First-principles data

Task: estimate the PBEsol+D3 result for β-cristobalite SiO2 (I-42d, tetragonal) (+3% strain along [100], no Poisson relaxation).
Answer: calculated Eg 5.69 eV
Experimentally, unstrained SiO2 (phase not stated) has a band gap of 8.8 eV (approximate value).

Task: estimate the GGA-PBEsol result for L12 Ir3Ti (Pm-3m, cubic).
Answer: K0 328 GPa